1. reduced-density amorphous InGaZnO4 (ρ = 5.53 g cm⁻³), O atom (bonded to 2 In and 2 Zn; 3.34 Å from the defect) at an O vacancy holding one H (charge +1; as H on metal; the missing O was bonded to 3 Ga and 1 Zn; nearest metals Ga at 2.1 Å, Zn at 2.2 Å, Ga at 2.4 Å, Ga at 2.5 Å and Ga at 3.1 Å): HSE06 on r2SCAN geometries (remark: such values missed their lab check; a learned potential made the glass; the structure isn't a minimum in HSE06) C_Q(¹⁷O) 2.61 MHz